| compound | space group | system | theory | result |
|---|---|---|---|---|
| HfTa2B4 | #71 | (001) face | r²SCAN | work function 4.07 eV |
| Ba5SiO4Cl6 | #15 | - | diffusion Monte Carlo on cohesion (with LDA's fixed nodes, against r2SCAN) | cohesive energy correction ΔE_coh from diffusion quantum Monte Carlo -0.06 eV atom⁻¹ |
| Ru5ZnSi4 | #166 | - | r²SCAN | E_f -0.59 eV atom⁻¹ |
| La4IrO7 | #12 | (100) face | r²SCAN | γ_surf 1.03 J m⁻² |
| Y2CuSe | #63 | (010) face | r2SCAN+rVV10 | γ_surf 0.67 J m⁻² |
| ZrV2O6 | #8 | - | r2SCAN+U | magnetic moment 0.00 μB/atom |
| SrWN3 | #1 | - | HSE06 | calculated band gap E_g 1.99 eV |
| LaAuSn2 | P21/m | - | r²SCAN | magnetic moment 0.00 μB/atom |